CoSi2(111) with an Si-Co-Si surface trilayer, originally bare, with an adsorbed Br density of 12.8 atoms nm⁻², removal of one surface atom as CoBr3(g), in-plane supercell area: 1.10 nm2; rev-vdW-DF2//r²SCAN+rVV10 (remark: not checked against measurements; a rebuilt layer, which a real surface needn't reach; an upper bound); removal energy (at the easiest site found, with any ligands taken from the surface) 4.82 eV
α-aluminum oxide in #167, Fe(i), q = +1, 3 unpaired e⁻, directional avg., excl. free-carrier scattering; PBEsol (partly with r²SCAN force constants) + T-matrix and Boltzmann transport (remark: the same calculation in r2SCAN missed its lab check on dopants that give free carriers; the defect's scattering is probably a little low; leaves out scattering by the defect's spin or reorientation; sensitive to a small gap between the defect's levels); lattice thermal conductivity at 300 K (1e17 defects/cm³) 36.4 W/(m K); lattice thermal conductivity at 300 K (1e18 defects/cm³) 36.3 W/(m K); lattice thermal conductivity at 300 K (1e19 defects/cm³) 34.6 W/(m K); lattice thermal conductivity at 300 K (1e20 defects/cm³) 26.1 W/(m K); lattice thermal conductivity at 300 K (1e21 defects/cm³) 12.5 W/(m K)
the reaction Hf(MeCp)2* → Hf(MeCp)* + (MeCp)* on Si-terminated HfSi(210) (axes b < c < a); RPBE//rev-vdW-DF2; activation barrier from the adsorbed reactant 0.50 eV
beta-silicon carbide, Au(Si), M_tot = 2 μ_B at q = -1, M_tot = 1 μ_B at q = -2; DD-r²SCAN (remark: the spin is unsure; such values missed their lab check); relaxation energy (charge -1, from the geometry of charge -2) 0.26 eV; Huang Rhys factor (charge -1, from the geometry of charge -2) 5.0; effective phonon energy (charge -1, along the -1/-2 configuration coordinate) 40 meV; relaxation energy (charge -2, from the geometry of charge -1) 0.26 eV; Huang Rhys factor (charge -2, from the geometry of charge -1) 4.9; effective phonon energy (charge -2, along the -1/-2 configuration coordinate) 41 meV